Calculated properties

Crystal  Case  Theory  Remark  Result
As vacancy close to the interface between Al2O3 and the cation-terminated (001) surface of In0.5Ga0.5As  2.0 Å deep in In0.5Ga0.5As, measured from interface 1 (upper cation-terminated (001) face of In0.5Ga0.5As against Al2O3), 2 Ga + 2 In neighbours  HSE06  one site in one model  total spin magnetic moment (q = -1) 0.00 μ_B; shortest interatomic distance across the vacant site, Ga-In, for charge state q = -1 2.77 Å
B_Si + H near the SiO2/Si(001) interface (model 2)  2.8 Å deep in Si, measured from interface 1  HSE06  one site in one model  total spin magnetic moment (q = 0) 0.00 μ_B